Calculated properties

We ran GLLB-SC on Al3SbAs2 (P3m1) (-3% biaxial strain in the (0001) plane) and found that its conduction-band effective mass is 0.33 m_0.
We ran GFN1-xTB (tight binding) on 21R-carborundum (R3m) and found that its conduction-band effective mass is 0.59 m_0. In experiments on SiC (α, P63mc), the electron mass is 0.6 m_e (averaged effective mass).
When triclinic Cd₃Br₄Cl₂ (P-1) is calculated with rev-vdW-DF2, the conduction-band effective mass is 0.29 m_0.
When ScHO2 (Cmc21) (at 4 GPa) is calculated with rev-vdW-DF2 (remark: doubtful), the conduction-band effective mass is 1.68 m_0.
When monoclinic GeSi₂O₆ (C2/c) (constrained to the SnSi₂O₆ lattice) is calculated with PBEsol, the conduction-band effective mass is 0.51 m_0.
When rhombohedral InGaAl₂O₆ (R3) (+3% strain along [11-20], no Poisson relaxation) is calculated with LDA, the conduction-band effective mass is 0.29 m_0.
When BaAg2ZrTe4 (Cmm2) is calculated with PBE, the conduction-band effective mass is 0.51 m_0.
We ran GFN1-xTB (tight binding) on hexagonal MoSSe (P-6m2) (biaxially strained by -1.5% in the (0001) plane) (remark: doubtful: it relaxed to a cell whose proportions differ from the given one's by over 8%) and found that its conduction-band effective mass is 0.84 m_0.
We ran GLLB-SC on a free-standing 2D crystal of ordered MoS₀.₅Se₁.₅ (in-plane strain: +1.6%, biaxial) and found that its conduction-band effective mass is 0.42 m_0.
When InAl5P6 (Cm) is calculated with revPBE (remark: doubtful), the conduction-band effective mass is 0.34 m_0.
When tetragonal Mg₂CdZnO₄ (P4mm) is calculated with PBEsol, the conduction-band effective mass is 0.24 m_0.
We ran PBEsol on smithsonite (zinc(II) carbonate) (under biaxial strain of +2.25% in the (0001) plane, other dimensions fixed) and found that its conduction-band effective mass is 0.64 m_0.
When monoclinic Sc₃SbSe₃Te₃ (Pm) is calculated with LDA, the conduction-band effective mass is 0.78 m_0.
We ran PBE+D3(BJ) on Al2TeSe (Cm) (remark: doubtful) and found that its conduction-band effective mass is 0.38 m_0.
We ran revPBE+D3(BJ) on monoclinic MgSnO₂ (P2₁/m) and found that its conduction-band effective mass is 0.60 m_0.
When BaGa2Si2O8 (P-3) is calculated with PBE, the conduction-band effective mass is 0.46 m_0.
When tetragonal MgCdZn₆S₈ (P-42m) is calculated with PBE+D3(BJ), the conduction-band effective mass is 0.18 m_0.
When trigonal InGa₃Se₃S (P3m1) (biaxially strained by -1% in the (0001) plane) is calculated with PBEsol, the conduction-band effective mass is 0.12 m_0.
When monoclinic Y₂HfZrO₇ (Cm) (constrained to the Y₂HfGeO₇ lattice) is calculated with PBEsol, the conduction-band effective mass is 0.50 m_0.
When monoclinic InGaAl₈As₁₀ (Cm) (biaxially strained by -1% in the (100) plane) is calculated with PBE, the conduction-band effective mass is 0.09 m_0.
When orthorhombic ferrous disulfide (biaxially strained by -1% in the (001) plane) is calculated with PBE, the conduction-band effective mass is 1.48 m_0.
We ran optB88-vdW on Si (C2/m) (+1.2% uniaxial strain along [100]) (remark: doubtful) and found that its conduction-band effective mass is 0.31 m_0. When unstrained Si (phase not stated) is measured, the electron mass is 0.19 m_e (smallest effective mass).
We ran PBEsol on alpha-quartz germanium(IV) oxide (-1.5% [1-100] uniaxial strain) and found that its conduction-band effective mass is 0.40 m_0.
When monoclinic ordered Sn₀.₇₅Ge₀.₂₅O (Cm) is calculated with LDA, the conduction-band effective mass is 0.31 m_0.